With transition-state theory on r2SCAN+rVV10, we obtain for 1-hexene adsorbed on a-SiO2 (4.1 OH/nm²) (10 Pa gas pressure, 1.45 nm² cell) (remark: not checked against measurements; one patch of a glass that a learned potential made; the slab has a lower form) a log10 θeq of the intact molecule at 250 °C, neglecting reactions of -6.4.
Calculations on tetrakis(dimethylamido)hafnium adsorbed on a full inhibitor layer of acetic acid (bound by AcOH + NH2* → C2H3O2* + NH3; 4.3 per nm²) on a-Si3N4 with an areal density of 4.3 per nm² for NH2 and 4.3 per nm² for NH (10 Pa gas pressure, 1.16 nm² cell) with transition-state theory on HSE06-D3(BJ)//r2SCAN+rVV10 (remark: not checked against measurements; one patch of a glass that a learned potential made; the slab has a lower form; with estimated vibrations) yield a log10 θeq of the intact molecule at 250 °C, neglecting reactions of -8.1.